4H-SiC (P63mc), Be on Si's site, 4H polytype, hexagonal (h) Si site, charge -2 / r2SCAN / on-site force constant of Be (softest direction) 10.0 eV/Å² / on-site force constant of Be (intermediate direction) 10.6 eV/Å² / on-site force constant of Be (stiffest direction) 10.6 eV/Å²